Computed values

According to r2SCAN-D4//ωB97X-D3(BJ), the gas-phase DI channel e⁻ + ZrOBr → 2e⁻ + ZrBr⁺ + O (remark: not checked against measurements) has a thermochemical threshold energy at 0 K of 14.44 eV.
According to r2SCAN+rVV10, HF* on bixbyite Y2O3(111) fluorinated to 9.3 F per nm² (coverage 0.52 per nm², reacted: split into F (on Y) and H (on O), 1 F-H bond opened) (remark: not checked against measurements; one of several forms of this termination; other products may be lower) has a reactive adsorption energy from the gas (negative if exothermic) of -1.63 eV.
According to ωB97M-V without VV10//ωB97X-D3(BJ), gaseous Si(NMe2)3(NEtMe) (name: tris(dimethylamino)(ethylmethylamino)silane) (remark: not checked against measurements) has a mean static electronic polarizability of 25.2 Å³.
According to ωB97M-V//PBE0-D3(BJ), the gas-phase reaction RhCl → Rh + Cl (remark: not checked against measurements; spin-orbit coupling is treated only roughly; spin-contaminated; a ground state's spin is unsure) has a bond dissociation enthalpy at 298 K of 363.0 kJ/mol, a Gibbs energy of reaction at 298 K and 1 bar of 335 kJ/mol, a Gibbs energy of reaction at 500 K and 1 bar of 315 kJ/mol and a Gibbs energy of reaction at 700 K and 1 bar of 295 kJ/mol.
At the r2SCAN+rVV10//rev-vdW-DF2 level, Si3H8 on Ni/Si-terminated NiSi(111) with 2.6 preadsorbed Si atoms per nm² (simulation cell of 1.16 nm² in the surface plane) (remark: the same calculation in rev-vdW-DF2 missed its lab check on clean surfaces) shows an adsorption energy (negative if bound) of -0.49 eV.
According to B2GP-PLYP-D3(BJ)//ωB97X-D3(BJ), the gas-phase dissociative electron attachment e⁻ + SeCl(NHMe) → SeCl + NHMe⁻ (remark: not checked against measurements) has a thermochemical threshold energy at 0 K of 2.12 eV.
According to r²SCAN, an In atom (bonded to 5 O; 3.49 Å from the defect) at an O vacancy holding one H (charge +1; as H on metal; the missing O was bonded to 2 In, 1 Ga and 1 Zn; nearest metals In at 2.1 Å, Ga at 2.1 Å, In at 2.2 Å, Zn at 2.4 Å and Zn at 3.4 Å) in amorphous In-Ga-Zn oxide (In:Ga:Zn = 4:1:1) (remark: such values missed their lab check, which had only other elements; a learned potential made the glass) has a quadrupole coupling C_Q of ¹¹⁵In of -191 MHz and a field-gradient asymmetry η of 0.85.
According to ωB97X-D3(BJ), the vapor-phase ligand metathesis of VCl4 with Al(CH3)3 giving V(CH3)Cl3 and Al(CH3)2Cl has a V-C distance (new bond in the first product) of 1.97 Å, a V-C Mayer bond order (new bond in the first product) of 1.18, a Hirshfeld charge on the V in the first product of 0.37 e, a Al-Cl distance (new bond in the second product) of 2.11 Å, a Al-Cl Mayer bond order (new bond in the second product) of 1.14 and a Hirshfeld charge on the Al in the second product of 0.58 e.